Simulation summary

an interstitial N2 molecule in amorphous In-Ga oxide (In:Ga = 1:2) (mean over sites beside voids) was studied in HISS (remark: a learned potential made the glass; not checked against measurements; a lower hop is often missed; one hop doesn't show how mobile it is), where its minimum Ea for one intersite jump of N2 (q = 0) equals 1.81 eV. Within HSE06 (relaxed in HSE06), molecular H2 at an interstitial site in a-In2O3 (mean of void-adjacent sites) (remark: a learned potential made the glass; not checked against measurements) is found to have a minimum Ea for one intersite jump of H2 (q = 0) of 0.68 eV. two hydrogen atoms substituting for one oxygen atom in a low-density amorphous InGaZnO4 model (4.75 g/cm³) (averaged across sites) was studied in HISS (remark: a learned potential made the glass; not checked against measurements), where its lowest saddle-point energy relative to the initial site for one H hop between metals, q = 0 equals 0.85 eV. (O2)_i in a-GaZnO (Ga:Zn = 1:5) (mean of void-adjacent sites) was studied in HISS (remark: a learned potential made the glass; not checked against measurements; it may sooner change its charge at most sites; a lower hop is often missed; one hop doesn't show how mobile it is), where its minimum Ea for one intersite jump of O2 (q = 0) equals 1.85 eV. Cl on O's site in amorphous In-Ga-Zn oxide (In:Ga:Zn = 4:1:1) (mean over sites) was studied in HSE (remark: a learned potential made the glass; not checked against measurements; a lower hop is often missed; one hop doesn't show how mobile it is; the sites that gave a value needn't be typical), where its lowest Em for one Cl hop, q = +1 equals 1.05 eV. amorphous indium gallium zinc oxide (In:Ga:Zn = 3:1:2 in atomic ratio) with interstitial oxygen (averaged across sites) was studied in HISS (remark: a learned potential made the glass; not checked against measurements; it may sooner change its charge at most sites; a lower hop is often missed), where its lowest single-hop barrier (charge 0, the O-O bond passes to another pair of O) equals 1.72 eV. oxygen vacancy in amorphous Al–Sn–Zn–O (Al:Sn:Zn = 1:2:4) (averaged across sites) was studied in r²SCAN (remark: a learned potential made the glass; not checked against measurements), where its lowest single-hop vacancy migration barrier, charge +2 equals 0.61 eV. interstitial H in amorphous In-Si oxide (In:Si = 14:1) (mean over sites) was studied in HSE06 (relaxed in HSE06) (remark: a learned potential made the glass; not checked against measurements; in r2SCAN it would probably ionise first at some sites), where its lowest saddle-point energy relative to the initial site for one H hop between metals, q = -1 equals 0.82 eV. Within HSE06 (relaxed in HSE06), an H-occupied O vacancy in amorphous In-Mg oxide with In:Mg = 5:1 (averaged across sites) (remark: a learned potential made the glass; not checked against measurements) is found to have a min. single-hop energy barrier for hydroxyl formation from H bound to metal, charge state +1 of 1.12 eV. Within HSE, Cl interstitial in amorphous Ga-Zn-O (Ga:Zn = 1:2) (averaged across sites) (remark: a learned potential made the glass; not checked against measurements; a lower hop is often missed; one hop doesn't show how mobile it is) is found to have a lowest Em for one Cl hop, q = -1 of 0.87 eV. Within HISS, interstitial O in amorphous In-Zn oxide (In:Zn = 2:1) (mean over sites) (remark: a learned potential made the glass; not checked against measurements; it may sooner change its charge at most sites; a lower hop is often missed) is found to have a lowest single-hop barrier (charge -2, the spare oxide ion moves on) of 0.99 eV and a lowest single-hop barrier (charge 0, the O-O bond passes to another pair of O) of 1.82 eV. Within HSE, substitutional Cl at the O site in a-InGaZnO with In:Ga:Zn = 1:1:4 (averaged across sites) (remark: a learned potential made the glass; not checked against measurements; a lower hop is often missed; one hop doesn't show how mobile it is) is found to have a lowest Em for one Cl hop, q = +1 of 1.32 eV. Within HSE, molecular O2 trapped interstitially in an amorphous In/Ga/Zn oxide, In:Ga:Zn = 1:1:2 (mean of void-adjacent sites) (remark: a learned potential made the glass; not checked against measurements; it may sooner change its charge at most sites; a lower hop is often missed; one hop doesn't show how mobile it is; the sites that gave a value needn't be typical) is found to have a minimum Ea for one intersite jump of O2 (q = 0) of 1.80 eV. Within HSE, amorphous indium tungsten zinc oxide (In:W:Zn = 3:1:2 in atomic ratio) with interstitial hydrogen (3-site average, 1 In around the site) (remark: a learned potential made the glass; not checked against measurements) is found to have a min. single-hop energy barrier for hydroxyl formation from H bound to metal, charge state -1 of 0.99 eV. Within HSE, an interstitial O2 molecule in amorphous In-Ga-Zn oxide (In:Ga:Zn = 1:2:1) (mean over sites beside voids) (remark: a learned potential made the glass; not checked against measurements; it may sooner change its charge at most sites; a lower hop is often missed; one hop doesn't show how mobile it is; the sites that gave a value needn't be typical) is found to have a minimum Ea for one intersite jump of O2 (q = 0) of 2.17 eV. Within HSE06 (relaxed in HSE06), H interstitial in amorphous In-Sc-O (In:Sc = 5:1) (averaged across sites) (remark: a learned potential made the glass; not checked against measurements; in r2SCAN it would probably ionise first at some sites) is found to have a lowest saddle-point energy relative to the initial site for one H hop between metals, q = -1 of 0.78 eV. Within DD-PBE0, substitutional F at the O site in a-InGaZnO with In:Ga:Zn = 2:1:1 (averaged across sites) (remark: a learned potential made the glass; not checked against measurements; a lower hop is often missed; one hop doesn't show how mobile it is) is found to have a lowest Em for one F hop, q = +1 of 1.89 eV. Within HSE06 (relaxed in HSE06), interstitial F in amorphous In-Ga-Zn oxide (In:Ga:Zn = 1:4:1) (mean over sites) (remark: a learned potential made the glass; not checked against measurements; a lower hop is often missed; one hop doesn't show how mobile it is) is found to have a lowest Em for one F hop, q = -1 of 1.11 eV. H interstitial in amorphous In-Sn-O (In:Sn = 1:1) (averaged across sites) was studied in HSE (remark: a learned potential made the glass; not checked against measurements), where its lowest single-step proton hopping barrier between O atoms, charge state +1 equals 0.80 eV.